Simulation summary

compound & symmetry & case & theory & remark & result \\
\hline
FeAu5 & C2/m & - & SCAN+rVV10 & doubtful: it includes the strain energy of another functional's geometry & energy of formation 0.02 eV per atom \\
cubic KVCl$_6$ & F$\bar{4}$3m, cubic & - & SCAN+rVV10 & doubtful: it includes the strain energy of another functional's geometry & energy of formation -1.49 eV per atom \\
rhombohedral IrPt$_3$Ni$_3$(10$\bar{1}$1) slab & R$\bar{3}$, rhombohedral & 11.0 Å thick film & r²SCAN+rVV10 & - & calculated band gap 0.00 eV \\
monoclinic ordered InP$_{0.4}$As$_{0.2}$Sb$_{0.4}$ & Cm, monoclinic & neutral indium vacancy (next to 2 As and 2 P), 30-atom host supercell, chemical potentials taken from the elemental phases & PET-OMAD-S (machine-learned potential) & - & defect formation energy 3.39 eV \\